Computed values

DFT-PBE run on monoclinic GeSi3O8 (#12), neutral vacancy on the Si sublattice (VSi) (site 1 of 2), supercell size: 36 atoms (remark: doubtful: the moment doesn't fit the electron count, so bands are partly filled on this k-mesh) finished: total spin moment per cell = 3.471 Bohr magnetons, maximum local spin moment = 0.395 Bohr magnetons
DFT-r2SCAN run on rhombohedral manganese zirconium oxide (MnZrO3) (#161), In substitutional on Mn (InMn), 1/8 substitution finished: total spin moment per cell = 4 Bohr magnetons, maximum local spin moment = 4.480 Bohr magnetons
mBJ run on calcite-type AlBO3 (R-3c), Ge substituting for B, 1 in 8 finished: total spin moment per cell = 1 Bohr magnetons, maximum local spin moment = 0.465 Bohr magnetons
DFT-PBE run on rhombohedral lanthanum silver oxide (LaAgO2) (#166), Ba substitutional on La (BaLa), 1/7 substitution finished: total spin moment per cell = 0.992 Bohr magnetons, maximum local spin moment = 0.055 Bohr magnetons